ordered Zn$_{0.5}$Hg$_{0.5}$Se [P$\bar{4}$m2] was studied in GGA-PBEsol, where its calculated band gap equals 0.0 eV.